Simulation summary

According to RPA@r²SCAN, ZnPbS2 (P4/mmm) has an energy of mixing ΔE<sub>mix</sub> (reference states: PbS and ZnS, both in space group Fm-3m) of 235.0 meV atom⁻¹.